- α-GeTe (R3m), Ir on Ge's site: DD-RSH-CAM distance from the Ir atom to its nearest neighbour, Te (charge +1) 2.67 Å, displacement of the Ir atom from the lattice site (charge +1) 0.28 Å, distance from the Ir atom to its nearest neighbour, Ge (charge -3) 2.45 Å, displacement of the Ir atom from the lattice site (charge -3) 2.99 Å